Q: What does DFT (PBE) give for Sr2HfTiO6 (P4/m) (-0.75% biaxial strain in the (001) plane)?
A: The strain perpendicular to the (001) plane is 0.481 %.

Task: estimate the DFT (PBE) result for K2TaNbO6 (P4mm, No. 99) (+2% (001) biaxial strain).
Answer: strain perpendicular to the (001) plane -1.924 %

Task: estimate the DFT-LDA result for CoNiSnSi (P4mm) (-0.5% biaxial strain in the (001) plane).
Answer: strain perpendicular to the (001) plane 0.760 %

Task: estimate the DFT (PBE) result for Y2Sc2InN5 (I4/mmm, No. 139) (+0.5% (001) biaxial strain).
Answer: strain perpendicular to the (001) plane -0.306 %

Task: estimate the DFT (PBE) result for Ba4PbSn5O15 (P4/mmm) (-1% biaxial strain in the (001) plane).
Answer: strain perpendicular to the (001) plane 0.646 %

Q: What does DFT (PBE) give for paratellurite (TeO2) (-1.6% (001) biaxial strain)?
A: The strain perpendicular to the (001) plane is 0.560 %.

Q: What does DFT (PBEsol) give for ZrCuPb2 (P4/nmm, No. 129) (+3.6% (001) biaxial strain)?
A: The strain perpendicular to the (001) plane is -3.703 %.

Task: estimate the DFT (PBEsol) result for Zr2N (P4_2/mnm, No. 136) (-3% (001) biaxial strain).
Answer: strain perpendicular to the (001) plane 1.921 %